First-principles data

1. La4Zn4Al3In [Pm]: r²SCAN volume per atom 23.7 Å³ per atom
2. ordered InP$_{0.4}$As$_{0.6}$ [I$\bar{4}$m2, #119]: r²SCAN volume per atom 27.4 Å³ per atom